{"formula": "Cs2HgSiTe4", "sg": "I-42m", "xc": "HSE06", "calculated smallest direct gap [eV]": 1.97, "calculated band gap including spin-orbit coupling [eV]": 1.37, "calculated minimum vertical band gap in the presence of SOC [eV]": 1.90}
{"formula": "Zn2SrSb2", "sg": "Amm2", "xc": "r2SCAN+rVV10", "interband contribution to ε2 at 0.5 eV": 2.9, "interband contribution to ε2 at 0.75 eV": 1.9, "interband contribution to ε2 at 1 eV": 1.1, "interband contribution to ε2 at 1.25 eV": 0.89, "interband contribution to ε2 at 1.5 eV": 2.1, "interband contribution to ε2 at 2 eV": 4.0}
{"formula": "SrIrAl2", "sg": "R-3m", "xc": "r²SCAN", "elastic shear modulus [GPa]": 44.2, "elastic modulus (E) [GPa]": 111, "Poisson's ratio (μ)": 0.26, "ρ [g/cm3]": 6.14, "bulk modulus [GPa]": 70.5, "universal anisotropy": 3.4}
{"formula": "Sn6Au2Pd", "sg": "C2/m", "xc": "r²SCAN", "interband contribution to ε2 at 0.5 eV": 84, "interband contribution to ε2 at 0.75 eV": 57, "interband contribution to ε2 at 1 eV": 51, "interband contribution to ε2 at 1.25 eV": 42, "interband contribution to ε2 at 1.5 eV": 34, "interband contribution to ε2 at 2 eV": 31}
{"formula": "Y2AlSiC", "sg": "P21/m", "xc": "r²SCAN", "number of 4d electrons per yttrium atom in filled states": 2.0, "number of 3p electrons per aluminum atom in filled states": 2.0, "number of 3p electrons per silicon atom in filled states": 3.2, "occupied Si 3p band center relative to the Fermi level [eV]": -2.61, "number of 2p electrons per carbon atom in filled states": 3.4, "occupied C 2p band center relative to the Fermi level [eV]": -2.50}
{"formula": "VO2F", "sg": "Cc", "xc": "r2SCAN shifted to the HSE06 gap", "long-wavelength index of refraction": 2.23, "clamped-ion dielectric permittivity ε(∞)": 4.98, "real part of the complex refractive index at 589 nm": 2.38, "double refraction at long wavelengths": 0.111, "birefringence value (Δn) at λ = 589 nm": 0.226, "Abbe no.": 9.5}
{"formula": "Au2Pd2Fe", "sg": "I4/mmm", "xc": "r²SCAN", "mean atomic volume [Å^3/atom]": 15.6}
{"formula": "FeBaH2P3O11", "sg": "P1", "xc": "HSE06", "calculated band gap Eg [eV]": 3.95}